Computed values

According to HSE06, Cd2ZnTeO6 (space group R3) has a net moment of 0.0 μB/atom.
According to r2SCAN, MgPtSi (space group Pnma, #62) has a share of sunlight that a flat surface absorbs of 42 %, a plasmonic quality −ε1/ε2 at 532 nm of 0.34, a reflectance at 532 nm of 53 %, a transmittance of daylight through a film 10 nm thick of 33 % and a contrast of the reflectance between polarisations at 532 nm of 9 points.